PBE predicts that NbW2CN2 (space group C2) has a density of states within about 0.2 eV of the Fermi energy of 0.301 states/eV per atom.
rev-vdW-DF2 predicts that Ti2SiPb (space group P-6m2) has a density of states within about 0.2 eV of the Fermi energy of 0.575 states/eV per atom and an average band velocity magnitude at EF of 2.857 10⁵ m/s.
r2SCAN predicts that MoRe6Co (space group P-6m2) has a density of states within about 0.2 eV of the Fermi energy of 0.777 states/eV per atom.
PBE gives IrCo2 (space group P-3m1) (P = 10 GPa) (remark: not the ground state) a density of states within about 0.2 eV of the Fermi energy of 1.277 states/eV per atom, an average band velocity magnitude at EF of 3.288 10⁵ m/s, a DOS spin polarization near EF of -13.78 % and a maximum local spin moment of 1.609 Bohr magnetons.
PBE predicts that Mn5Pt2Pd3 (space group P2/m) ((010) in-plane biaxial strain of +2.4%) has a density of states within about 0.2 eV of the Fermi energy of 0.435 states/eV per atom, a DOS spin polarization near EF of -32.32 %, a maximum local spin moment of 3.960 Bohr magnetons, an elastic strain energy of 12.03 meV per atom and a ⟨σ∥⟩ (tension positive) of 5.312 GPa.
PBE predicts that AuCu3-type ScIn3 (space group Pm-3m) (-3.6% uniaxial strain along [111]) has a density of states within about 0.2 eV of the Fermi energy of 0.482 states/eV per atom.
LDA gives B2 ruthenium aluminide (space group Pm-3m) (uniaxial [001] strain of -1.2%) a density of states within about 0.2 eV of the Fermi energy of 0.795 states/eV per atom and an average band velocity magnitude at EF of 5.542 10⁵ m/s.
rVV10 gives dinickel germanide (Ni2Ge) (space group P6_3/mmc) (P = 10 GPa) a density of states within about 0.2 eV of the Fermi energy of 0.574 states/eV per atom.
LDA predicts that InSnTe2 (space group P4/mmm) has a density of states within about 0.2 eV of the Fermi energy of 0.437 states/eV per atom and an average band velocity magnitude at EF of 5.831 10⁵ m/s.
LDA (VWN) gives TiNiSi2 (space group P4/mmm) ((001) in-plane biaxial strain of -1%) a density of states within about 0.2 eV of the Fermi energy of 0.486 states/eV per atom and an average band velocity magnitude at EF of 4.224 10⁵ m/s.
PBE+D3(BJ) gives InSb (space group Pmmn) (-2.25% uniaxial strain along [100], other dimensions held) a density of states within about 0.2 eV of the Fermi energy of 0.402 states/eV per atom and an average band velocity magnitude at EF of 10.68 10⁵ m/s.
PW91 predicts that BiP3Se2Te4 (space group Imm2) has a density of states within about 0.2 eV of the Fermi energy of 0.505 states/eV per atom.
SCAN predicts that Ba2NbSnO6 (space group P4/mmm) (remark: doubtful) has a density of states within about 0.2 eV of the Fermi energy of 0.155 states/eV per atom.
PBEsol gives SrCaTa2O6 (space group I-42m) a density of states within about 0.2 eV of the Fermi energy of 0.271 states/eV per atom.
PW91 predicts that HfWSi4 (space group Amm2) has a density of states within about 0.2 eV of the Fermi energy of 0.456 states/eV per atom.
PBE predicts that Ti2IrPtSi4 (space group Pm) ((100) in-plane biaxial strain of +1.5%) has a density of states within about 0.2 eV of the Fermi energy of 0.469 states/eV per atom.
PBEsol predicts that HfZr (space group P-6m2) (at 3 GPa) has a density of states within about 0.2 eV of the Fermi energy of 0.895 states/eV per atom and an average band velocity magnitude at EF of 3.046 10⁵ m/s.
PBEsol predicts that CaAgAs (space group P6_3/mmc) (cell parameters taken from SrAgAs) (remark: doubtful) has a density of states within about 0.2 eV of the Fermi energy of 0.028 states/eV per atom.
RPBE predicts that PbSiGe2 (space group P3m1) (uniaxially strained by -2.4% along [1-100], zero transverse strain) (remark: doubtful: the k-mesh, or the interpolation on it, may be too coarse) has a density of states within about 0.2 eV of the Fermi energy of 0.134 states/eV per atom.
PBEsol predicts that AuPb4 (space group Ccce) (+1.5% shear strain between [100] and [001]) has a density of states within about 0.2 eV of the Fermi energy of 0.500 states/eV per atom and a shear stress of 0.209 GPa.
TPSS gives Ni3B (space group R-3c) (on the lattice of Ni3C) (remark: doubtful) a density of states within about 0.2 eV of the Fermi energy of 0.447 states/eV per atom.
PBEsol+D3 gives ordered Ge0.5Si1.5C3 (space group Cm) ((001) in-plane biaxial strain of +1%) a density of states within about 0.2 eV of the Fermi energy of 0.158 states/eV per atom.
PBEsol predicts that HfZrTi2Si4 (space group Pm) has a density of states within about 0.2 eV of the Fermi energy of 0.284 states/eV per atom.
PBEsol predicts that NaTi2CAs (space group P4mm) (on the lattice of NaTi2CP) (remark: doubtful) has a density of states within about 0.2 eV of the Fermi energy of 0.439 states/eV per atom.